Computed values

We ran r²SCAN on r²SCAN+rVV10 geometries on a free-standing (-101) film of 7 cation layers cut from monoclinic (P21/c) HfO2 (bare) (remark: not checked against measurements) and found that its surface energy γ (mean of both faces) is 1.62 J/m^2, its ΔE_tot w.r.t. the bulk P21/c phase is 499.8 meV per cation and its abs. face-to-face vacuum-level offset is 0.00 eV. We ran HSE06 on r²SCAN+rVV10 geometries on a freestanding (100)-oriented antipolar Pbca ZrO2 thin film with a thickness of 6 cation layers (hkl in the 10.1 × 5.3 × 5.1 Å cell setting, 2 H2O/27 Å² adsorbed on each face) (remark: the same calculation in r2SCAN+rVV10 missed its lab check) and found that its surface energy γ (mean of both faces, relative to the crystal and free H2O at 0 K) is -0.04 J/m^2 and its average adsorption energy E_ads per H2O molecule, referenced to the clean slab (negative if favourable) is -1.495 eV. We ran LDA on r²SCAN+rVV10 geometries on a free-standing (011) film of 8 cation layers cut from monoclinic (P21/c) Hf0.5Zr0.5O2 (Hf and Zr in alternate planes, 1×2 cell, bare) (remark: not checked against measurements) and found that its surface energy γ (mean of both faces) is 1.76 J/m^2, its ΔE_tot w.r.t. the bulk P21/c phase is 515.4 meV per cation and its abs. face-to-face vacuum-level offset is 0.00 eV.